First-principles data

wurtzite AlN [P63mc], W on Al's site, charge -1, spin 2, about Cs symmetry, nucleus: Al with 4 N at 1.85 to 1.91 Å, 2.92 Å from the atom with the most spin, mean of 2 alike
functional: PBEsol on HSE06 geometries
remark: sensitive to the k-mesh; the isotropic part lacks core polarization
²⁷Al isotropic hyperfine coupling constant: 8.30 MHz
axial part b of the aluminum-27 hyperfine interaction (A∥ = A_iso + 2b): 1.12 MHz

SiHCl2 on the Si-terminated (112) surface of tetragonal MoSi2 bearing 2.4 (CH3)3CN species per nm², A = 1.65 nm²
functional: RPBE//rev-vdW-DF2
remark: the same calculation in rev-vdW-DF2 missed its lab check on clean surfaces; the layer rearranges into a higher form than its reference, and a lower one may exist
formation energy relative to HCl(g), SiH4(g) and H2(g): -0.89 eV

monoclinic HfO2 [P21/c], C on O's site next to In on Hf's site, charge 0, spin 1/2, on the O site with 3 Hf at a mean 2.08 Å, about C1 symmetry, nucleus: O with 3 Hf at 2.05 to 2.10 Å, 2.82 Å from the atom with the most spin
functional: r2SCAN on HSE06 geometries
remark: in a test radical the isotropic part was over 25% off the all-electron value
isotropic ¹⁷O hyperfine constant A_iso: -9.48 MHz
A_dip(¹⁷O) (A∥ = A_iso + 2A_dip): -3.69 MHz

gas-phase dissociative electron attachment e⁻ + InCl(NMe3) → In(NMe3)⁻ (as loosely held pieces) + Cl
functional: B2GP-PLYP-D3(BJ)//ωB97X-D3(BJ)
remark: not checked against measurements; another form is lower in this method
thermodynamic threshold (T = 0 K): 4.67 eV

gas-phase formation of Rh(CH3S)(CO)2 and CH3CHCH2 from Rh(CH2CHCH2)(CO)2 and CH3SH by protonolysis
functional: transition-state theory with Eckart tunneling on ωB97M-V//ωB97X-D3(BJ)
remark: this method missed its lab check on rates
log₁₀[k∞(100 °C)/(cm³ molec⁻¹ s⁻¹)]: -21.3
log₁₀[k∞(200 °C)/(cm³ molec⁻¹ s⁻¹)]: -20.0
log₁₀[k∞(300 °C)/(cm³ molec⁻¹ s⁻¹)]: -19.0
log₁₀[k∞(400 °C)/(cm³ molec⁻¹ s⁻¹)]: -18.4

Si substituting for Al at the coincidence interface of Al-terminated θ-CuAl2(001) with Ti(0001), one impurity atom per 1.08 nm², near-coincidence match of 3:15 surface cells, in-plane rotation 15°, misfit accommodated by straining the titanium 0.1% and -3.6%
functional: r2SCAN
remark: not checked against measurements; an idealized interface, with no sites tried inside the Ti; the partner has distorted; may depend strongly on the coverage; the host has moments that may be an artifact; the interface was relaxed in a higher electronic state; the solute relaxes over 1 Å off that site
ΔE_seg for the lowest-energy segregation site, bulk CuAl2 substitutional reference (negative = attractive): -0.79 eV

Co [P63/mmc], S at a vacancy trap site, FM state, S 12-fold coordinated to Co
functional: RPBE
QTAIM atomic charge q(S): -0.77 e
V_Bader(S): 14.6 Å^3
local magnetic moment on S: 0.07 μ_B
Δμ_tot relative to the defect-free crystal: -1.9 μ_B

bare (101) surface of anatase TiO2, surface O atom (bonded to 2 Ti, and to Ta of the adsorbate; level with the adsorbate-free surface's top heavy atom; one of 2 alike) beside the adsorbed product of the step Ta(NMe2)5 → Ta(NMe2)4* + NMe2*, areal coverage of 0.86 per square nanometer
functional: r2SCAN on r2SCAN+rVV10 geometries
remark: the product may have lower forms
net Bader charge of the oxygen atom in the ground state: -1.18 e
atoms-in-molecules (AIM) charge on O with the core vacancy present and its charge counted: -0.76 e

reaction Me-amd* → CH3NC(CH3)NCH2* + H* on Ru(10-15) precovered with 3.0 O per nm², 1.35 nm² cell, Me-amd: N,N'-dimethylacetamidinate
functional: RPBE//rev-vdW-DF2
remark: not checked against measurements
ΔE of reaction with adsorbates at infinite separation: 0.57 eV

bixbyite In2O3 [Ia-3], Zn on In's site next to Zr on In's site, charge +1, spin 1/2, on the In site with 6 O at a mean 2.19 Å and the In site with 6 O at a mean 2.19 Å, about C1 symmetry, nucleus: O with 4 In at 2.15 to 2.27 Å, 2.66 Å from the atom with the most spin
functional: r2SCAN on HSE06 geometries
nuclear quadrupole coupling constant of ¹⁷O: -1.27 MHz
net unpaired spin inside the atomic Voronoi polyhedron: 0.113 electrons

reactant complex of the gas-phase ligand exchange Cu(P(CH3)3)(acac) + Si2H6 → CuH(P(CH3)3) + CH3C(O)CHC(CH3)OSiH2SiH3, singlet; acac: acetylacetonate
functional: ωB97M-V//ωB97X-D3(BJ)
remark: not checked against measurements
ΔH(298 K) relative to separated reactants: -28.3 kJ mol⁻¹

gaseous NbF4Cl, name: chlorotetrafluoroniobium
functional: binary-encounter-Bethe (BEB) theory on G0W0 levels//ωB97X-D3(BJ)
remark: not checked against measurements
total electron ionization cross section at 200 eV: 10.1 Å²
total electron ionization cross section at 500 eV: 6.50 Å²
total electron ionization cross section at 1000 eV: 4.10 Å²

3C-GaP, complex formed by hydrogen in an interstitial position and a cadmium atom occupying a gallium lattice site, ground-state structure at each charge state q
functional: HSE06
remark: not checked against measurements
change in defect formation energy at -1.5% volumetric strain under hydrostatic deformation, charge state 0: 148 meV
change in defect formation energy at +1.5% volumetric strain under hydrostatic deformation, charge state 0: -145 meV
change in defect formation energy at +2% biaxial strain in the (001) plane, most favorable orientation, charge state 0: -242 meV
ΔE_form (-1% strain, uniaxial stress ∥ [110], q = 0, most stable orientation): 51 meV
ΔE_form (+1% strain, uniaxial stress ∥ [110], q = 0, most stable orientation): -64 meV

interstitial oxygen near the interface between amorphous ZrO2 and the underlying amorphous Al2O3, depth 5.3 Å in amorphous ZrO2 measured from interface 1, bonds to 1 O and 2 Zr in the +2 charge state and to 3 Zr in the -2 state
functional: HSE06
remark: one site in one model; its depth differs with its charge
net spin magnetic moment in charge state -2: 0.00 μ_B
shortest bond distance from the O atom, to a neighbouring Zr, charge state -2: 2.060 Å
IAO charge of the O atom, charge state -2: -0.79 e

atomic N adsorbed on bare zinc-blende ZnS(110), surface concentration 0.82E14 cm-2
functional: r2SCAN+rVV10
remark: this method missed its lab check; a bond of the surface opens
electronic adsorption energy ΔE_ads, exothermic negative: -2.15 eV
energy of adsorption from half an isolated N2 molecule: 2.64 eV

the product complex of the gas-phase protolysis Ir(acac)(CO)2 + PH3 → Ir(PH2)(CO)2 + Hacac, singlet; Hacac: acetylacetone (enol), acac: acetylacetonate
functional: ωB97X-D3(BJ)
S − S(separated reactants) at 298 K and 1 bar: -130.0 J/(mol K)
net Hirshfeld charge on the first reactant moiety: 0.05 e

polar Pca2₁ Hf0.5Zr0.5O2 containing Ga on 12.5% of cation sites together with compensating O-site vacancies on 3.12% of O sites, εxx = εyy = -2% referred to the polar phase's (001) plane, this phase's own lowest-energy orientation, one SQS realization, Hf14Zr14Ga4O62
functional: HSE06 on r2SCAN+rVV10 geometries
remark: not checked against measurements
calculated band gap Eg (counting any defect levels): 5.42 eV

R3m γ-InSe with 2% Cl_Se (Cl concentration 3.4×10²⁰ cm⁻³), bulk layered compound, periodically repeated neutral dopant, 3-fold In-coordinated site in the top half of its layer along z, undoped r2SCAN+rVV10 lattice parameters, scalar-relativistic
functional: LAK on r2SCAN+rVV10 geometries
remark: not checked against measurements; the sampled k-points may miss some valleys
Fermi level position above the CBM (pristine host, same electron density, compensating jellium): 0.607 eV

Cu(P(CH3)3)(acac) adsorbed on Al-terminated θ-CuAl2(001) precovered with 1.6 acac per nm², 1.83 nm² cell, acac: acetylacetonate
functional: rev-vdW-DF2
remark: the surface itself rearranges; an adsorbed state may be short-lived; it may split as it lands
minimum bond length from adsorbed-species copper to surface aluminum: 2.40 Å
minimum bond length from adsorbed-species oxygen to surface aluminum: 1.85 Å
minimum bond length from adsorbed-species carbon to surface aluminum: 2.08 Å
d_max(C-C) within the adsorbate: 1.52 Å
intramolecular Cu–O bond length of the adsorbed species: 2.19 Å
longest carbon-oxygen bond length in the adsorbate: 1.52 Å

NiSi2 [Fm-3m], scandium atom occupying a silicon lattice site, chemical potentials bounded by the elemental phases or spontaneous vacancy formation, competing compounds not considered
functional: optB86b-vdW on r2SCAN geometries
remark: not checked against measurements
defect formation energy of dissolved Sc, Ni-rich chemical potentials, bulk Sc reference: -1.23 eV
defect formation energy of dissolved Sc, Si-rich chemical potentials, bulk Sc reference: -0.74 eV

amorphous In-Ga-Zn-O (In:Ga:Zn = 5:1:6), In atom (bonded to 6 O; 3.81 Å from the defect) at an O vacancy with one H 2.7 Å away (charge -1; as H on metal; the missing O was bonded to 1 In, 1 Ga and 1 Zn; the metals nearest to the vacant site are Ga at 1.6 Å, Zn at 1.7 Å, In at 2.3 Å, Zn at 3.2 Å and Zn at 3.7 Å)
functional: LAK on r2SCAN geometries
remark: such values missed their lab check, which had only other elements; a learned potential made the glass; it may ionize in a larger cell; metals trap two of the electrons, and in HSE06 such forms are almost never as stable as charge +1
¹¹⁵In C_Q: -156 MHz

MoN [Pnma], Ir migration by the vacancy mechanism, on Mo's site, paired with a vacancy of Mo, axes b < c < a
functional: PBEsol on r2SCAN geometries
remark: not checked against measurements; the perfect host can distort, which makes this less sure; activation energies built on it missed their lab check
Em along [010]: 3.23 eV
upper bound on the 3D migration barrier: 3.28 eV
highest saddle-point energy for solute jumps, relative to the most stable solute–vacancy pair: 2.09 eV

orthorhombic Hf0.5Zr0.5O2(100) on amorphous SiO2, O atom (bonded to 1 H at 0.98 Å, 1 Si at 1.64 Å and 1 Hf at 2.30 Å; bonded to the added H; 0.7 Å into the amorphous SiO2 from the interface) at an O vacancy with added H (charge +3; 1.4 Å into the amorphous SiO2 from the interface) in a stack
functional: HSE06 ΔSCF
remark: atoms' shifts narrowly missed their lab check; one small model of the interface; the alloy is an ordered stand-in; includes a wider rearrangement of the stack; atoms move off their sites; the passivant doesn't stay bonded at the defect
O 1s CLS vs. the same atom with the defect absent: 3.52 eV

ZrSi2 [Cmcm], F trapped at a vacancy of Zr, F next to 1 Si, host Si displaced off the lattice sites
functional: r2SCAN
QTAIM atomic charge q(F): -0.95 e
V_Bader(F): 10.0 Å^3